Computed values

At the r2SCAN+rVV10 level, Ag₂HgSeCl₂ in Cmc2₁ shows a formation energy of -0.5 eV per atom.
At the r2SCAN+U level, Mn4OF6 in P63mc shows a formation energy of -2.7 eV per atom.